Simulation summary

Within r2SCAN+rVV10, Ca2CuSi [R3m] is found to have a layer thickness z_max − z_min from atomic coordinates of 3.62 Å, a relaxation strain of the exfoliated layer of 1.8 %, a repeat distance per layer in the bulk of 7.47 Å and a closest interlayer contact distance of 4.30 Å. Within r2SCAN+rVV10, CeBiNSe₂ [#129] is found to have a layer thickness z_max − z_min from atomic coordinates of 11.84 Å, a relaxation strain of the exfoliated layer of -0.4 %, a repeat distance per layer in the bulk of 14.67 Å and a closest interlayer contact distance of 3.48 Å. Within r2SCAN+rVV10, TiVTe₄ [#12] is found to have a layer thickness z_max − z_min from atomic coordinates of 3.47 Å, a repeat distance per layer in the bulk of 6.60 Å and a closest interlayer contact distance of 3.84 Å. Within r2SCAN+rVV10, In₃SiF₇ [#8] is found to have a layer thickness z_max − z_min from atomic coordinates of 3.63 Å, a repeat distance per layer in the bulk of 6.14 Å and a closest interlayer contact distance of 2.95 Å. Within r2SCAN+rVV10, ZrSbSe₄ [#12] is found to have a layer thickness z_max − z_min from atomic coordinates of 3.17 Å, a repeat distance per layer in the bulk of 6.22 Å and a closest interlayer contact distance of 3.71 Å. C₈H₆N₃NaO₂ [#15] was studied in r2SCAN+rVV10, where its layer thickness z_max − z_min from atomic coordinates equals 14.07 Å, its repeat distance per layer in the bulk equals 14.26 Å and its closest interlayer contact distance equals 2.28 Å. LiBiO₂ [#72] was studied in r2SCAN+rVV10, where its layer thickness z_max − z_min from atomic coordinates equals 5.89 Å, its repeat distance per layer in the bulk equals 9.07 Å and its closest interlayer contact distance equals 3.17 Å. SnGeSe2 [Pmc21] was studied in r2SCAN+rVV10, where its layer thickness z_max − z_min from atomic coordinates equals 2.77 Å, its repeat distance per layer in the bulk equals 5.59 Å and its closest interlayer contact distance equals 3.37 Å.